Calculated properties

We ran DFT-r2SCAN on Sn2MgY2 (space group P4/mbm) and found that its density is 5.53 g/cm³, its energy above competing phases is 14 meV/atom, its cohesive energy is 4.03 eV/atom and its states at Fermi level is 0.30 per eV per atom.